DFT-r2SCAN predicts that Sc4C2S [Cmcm, No. 63] has a heat of formation of -1.09 eV/atom.